DFT results

Na6Cl5I (Cmmm), neutral Na vacancy (site 1 of 4), 24-atom cell, from the pure elements / SevenNet-0+D3(BJ) (machine-learned potential) / ΔE_f 3.1 eV